Simulation summary

Q: What does HSE give for neutral Va_Sc (site 2 of 2) in O6 Sc2 Ti1 V1 in R3 (40-atom supercell) (remark: not the ground state; doubtful: the run may have ended in a false, metastable or unconverged electronic or spin state)?
A: The theoretical widest band gap in the vicinity of the Fermi level is 1.834 eV, the theoretical highest occupied to lowest unoccupied eigenvalue gap is 0.000 eV and the largest atomic spin magnetic moment is 1.767 μB.

Task: estimate the HSE result for a (100)-oriented Cu2 Ti1 surface in Cmcm (d_slab = 3.9 Å) (remark: doubtful: it includes the strain energy of another functional's geometry).
Answer: specific surface energy 1.8 J/m²

Q: What does MGGAC give for a (110)-oriented Ir3 Sc2 Y1 surface in P4/mmm (d_slab = 6.8 Å) (remark: doubtful)?
A: The DOS within ~0.2 eV of EF is 0.533 states/eV per atom.

Task: estimate the MACE-MPA-0 (machine-learned potential) result for Br_N in 2H-AlN (1/36 substitution).
Answer: ΔE_sub 4.5 eV

Q: What does LDA give for Ag6 Nb1 Ta2 in R-3m (remark: doubtful: it includes the strain energy of another functional's geometry)?
A: The enthalpy of formation is 0.2 eV/atom.

Q: What does GGA-PBEsol give for Au_Co in Co1 Fe3 Nb2 in R-3m (1/4 substitution)?
A: The DOS within ~0.4 eV of EF is 1.258 states/eV per atom, the electron spin polarization in an energy window around EF is 3.37 %, the total spin magnetic moment of the cell is 11.68 μB and the largest atomic spin magnetic moment is 1.196 μB.

Q: What does HSE give for P_S in Cd1 S2 Se2 Zn3 in P-4m2 (1/8 substitution)?
A: The ΔE_sub is 2.7 eV.

Task: estimate the GGA-PBEsol result for SrV2O6 in C2/m.
Answer: enthalpy of formation -2.7 eV/atom

Q: What does GGA-PBEsol give for a (11-20)-oriented Ag2 Ca4 Ga1 Zn1 surface in R-3m (d_slab = 5.1 Å)?
A: The DOS within ~0.2 eV of EF is 0.815 states/eV per atom.

Q: What does SevenNet-l3i5 (machine-learned potential) give for a (11-20)-oriented Al1 Ga2 In1 O6 surface in R-3 (d_slab = 7.8 Å)?
A: The specific surface energy is 1.0 J/m².

Q: What does r²SCAN give for a (100)-oriented Pt4 Rh4 V1 surface in I4/mmm (d_slab = 8.1 Å)?
A: The ⟨dNN⟩ is 2.598 Å, the extent of the slab's atomic coordinates along the surface normal is 6.682 Å and the smallest interatomic separation is 2.525 Å.

Task: estimate the GGA-PBEsol result for Mg_Co in Heusler FeCo2Ge (1/16 substitution).
Answer: DOS within ~0.4 eV of EF 1.028 states/eV per atom, total spin magnetic moment of the cell 41.72 μB and largest atomic spin magnetic moment 2.815 μB

Task: estimate the HSE result for a (11-20)-oriented Co1 Ni2 Ru1 surface in R-3m (d_slab = 5.1 Å).
Answer: total magnetic moment per atom 1.3 μB/atom

Q: What does GGA-PBEsol give for CdZn4O5 in I-4 (remark: doubtful: two programs disagree under PBEsol)?
A: The median energy of optical transitions is 2.822 eV.

Q: What does GGA-PBEsol give for Zn_Co in B2 Co1 Nb1 in Pnma (1/8 substitution)?
A: The ΔE_sub is 1.5 eV.

Q: What does r²SCAN give for Al2 As1 In1 Sb2 in Imm2?
A: The theoretical minimum vertical band gap is 1.191 eV.

Q: What does r²SCAN give for a neutral Zr vacancy in Mg3ZrIr4 in P4/mmm (32-atom cell)?
A: The mean radial shift ⟨Δr⟩ of the defect's first neighbours (negative if inward) is -0.084 Å and the maximum host-atom displacement is 0.084 Å.

Task: estimate the TASK result for Ag2 Cd1 S1 Se1 Sn1 Te2 in P1.
Answer: electron effective mass 0.12 m_0

Task: estimate the PBEsol+D3 result for Cd2 Mg1 S2 Te1 in P3m1 (remark: doubtful: the gap is so narrow that the bands may be inverted).
Answer: electron effective mass 0.10 m_0

Q: What does PET-OMat-S (machine-learned potential) give for Ag1 As1 Ga2 S2 in F222?
A: The shear modulus (VRH average) is 25.98 GPa, the polycrystalline Young's modulus (Hill) is 67.96 GPa, the Poisson's ratio (Hill) is 0.308, the longitudinal sound velocity vl (polycrystalline) is 4.474 km/s, the aggregate shear-wave velocity VS is 2.356 km/s and the elastic-constant Debye temperature TD is 276.4 K.

Task: estimate the HSE result for Mo1 Ta4 in I4/mmm (remark: doubtful: it includes the strain energy of another functional's geometry).
Answer: enthalpy of formation -0.1 eV/atom

Task: estimate the LDA result for Cd6Se4TeS in C222 (remark: doubtful: the gap is so narrow that the bands may be inverted).
Answer: directionally averaged hole effective mass (harmonic mean) 0.113 m_0

Task: estimate the optB88-vdW result for a neutral Se-on-Sn antisite (site 1 of 3) in Sn5TeSe5 in P-1 (33-atom cell).
Answer: DOS within ~0.4 eV of EF 0.415 states/eV per atom

Task: estimate the HSE result for a (001)-oriented La2 O5 Sr2 surface in Cmce (d_slab = 10.2 Å).
Answer: ⟨dNN⟩ 2.335 Å, extent of the slab's atomic coordinates along the surface normal 8.973 Å and smallest interatomic separation 2.277 Å